Al5InP4Sb2 in #156 by DFT (LDA) -> density of states within about 0.4 eV of the Fermi level 0.121 states/eV per atom
Hf5Co2Sb in Fmmm, neutral Hf-on-Co antisite, 32-atom cell, from the pure elements by DFT-PBEsol (remark: doubtful: it relaxed to a cell whose proportions differ from the given one's by over 8%) -> defect formation energy 2.4 eV
ordered Ge3.5Si2.5C in #160 by DFT-PBEsol -> elastic constant C33 217.3 GPa, elastic constant C44 53.67 GPa, Poisson's ratio (Hill average) 0.246, Vickers hardness (empirical estimate) 8.274 GPa
Al3CuY2 in #194 by DFT-PBEsol -> energy of formation -0.5 eV per atom
BeHg3Te5Zn in #6 by PET-OMAD-S (machine-learned potential) -> energy of formation -0.2 eV per atom
CoMoTa2(110) slab in #123, d_slab = 6.7 Å by vdW-DF-C09 (remark: doubtful: it includes the strain energy of another functional's geometry) -> surface energy 3.1 J/m²
AuNa2Sb in #63, As_Sb, 1/8 substitution by DFT-HSE06 (remark: doubtful: it includes the strain energy of another functional's geometry) -> substitution energy -0.1 eV
Mo10Si5P in I422, Sb substituting for Si (next to 8 Mo and 2 P), 1 in 15 by DFT-r2SCAN -> lattice constant a 9.655 Å, lattice constant c 4.925 Å, mean distance from the doped site to its 10 nearest neighbours 2.670 Å, change in volume per atom 1.594 %